Calculated properties

compound; symmetry; case; functional; remark; result; expt.
MoSTe; Imm2; nanosheet, 1 ML; HSE06; -; calculated lowest direct bandgap 1.663 eV; -
AgBS2; P21; (100) surface, 13.0 Å film; r2SCAN; doubtful: this method may have relaxed the cell to another structure than the given one; calculated lowest direct bandgap 2.150 eV; -
LaAuS2; C2/m; (010)-oriented surface, 9.2-Å-thick slab; HSE06; -; calculated lowest direct bandgap 2.783 eV; -
In3As2Sb; Cmc2_1; (010)-oriented surface, 11.4-Å-thick slab; HSE06; -; calculated lowest direct bandgap 1.082 eV; -
Pb6STe5; P-3m1; (10-10)-oriented surface, 3.9-Å-thick slab; HSE06; -; calculated lowest direct bandgap 0.818 eV; -
Ga2AlAs3; Cc; (010) surface, 3.5 Å film; HLE16; -; calculated lowest direct bandgap 2.589 eV; -
Zn2SiO4; I-42m; (101)-oriented surface, 12.1-Å-thick slab; HSE06; -; calculated lowest direct bandgap 4.725 eV; bulk Zn2SiO4 (willemite, R-3): band gap = 5.4 eV
In2Al2P3As; P3m1; (11-20) surface, 6.1 Å film; HSE06; -; calculated lowest direct bandgap 1.893 eV; -
ScIn4N5; Cm; -; r2SCAN; -; calculated lowest direct bandgap 0.810 eV; -
PbCdI4; C2/m; -; HSE06+D3; -; "calculated lowest direct bandgap 3.338 eV; hole conductivity effective mass (directional harmonic mean) 0.999 m_e"; -
PbSnS2; P-3m1; (10-10) surface, 11.9 Å film; HSE06; doubtful: the cells may differ in a second way, such as a distortion that only some of them made, so their differences needn't come from the stated change; calculated lowest direct bandgap 1.394 eV; -
Mg3S2Se; Cc; -; HISS; -; calculated lowest direct bandgap 4.583 eV; -
AlNbO4; P2_12_12; (010)-oriented surface, 7.4-Å-thick slab; TASK; -; calculated lowest direct bandgap 3.391 eV; -
Ca4GeS5; I4; (100)-oriented surface, 17.7-Å-thick slab; HSE06; -; calculated lowest direct bandgap 3.258 eV; -
Sr2SbSnP; P2_1/m; (010)-oriented surface, 17.6-Å-thick slab; r2SCAN+SOC; -; calculated lowest direct bandgap 0.554 eV; -
Ba5Bi2O2; C2/m; (110)-oriented surface, 10.3-Å-thick slab; HSE06; -; calculated lowest direct bandgap 0.947 eV; -
CaSn2S5; Pmmn; nanosheet, 2-layer; GW (G0W0@PBEsol); -; calculated lowest direct bandgap 2.842 eV; -
LaVO4; I41/a; (001) surface, 5.9 Å film; LDA; -; calculated lowest direct bandgap 3.338 eV; -
Mg2CdTe3; Cc; (010) surface, 20.5 Å film; HISS; -; calculated lowest direct bandgap 3.135 eV; -
Mg2ZnN2; C2/m; (100) surface, 18.5 Å film; LDA; -; calculated lowest direct bandgap 0.818 eV; -
RuPS; P2_1/c; (001)-oriented surface, 10.8-Å-thick slab; HISS; -; calculated lowest direct bandgap 1.225 eV; -
NaRhS2; P-3m1; (11-20)-oriented surface, 10.8-Å-thick slab; HSE06; -; calculated lowest direct bandgap 1.360 eV; -
K2TlBr3; Immm; -; SCAN; -; calculated lowest direct bandgap 4.059 eV; -
CsZnAs; P-6m2; (11-20)-oriented surface, 6.3-Å-thick slab; HSE06; -; calculated lowest direct bandgap 1.714 eV; -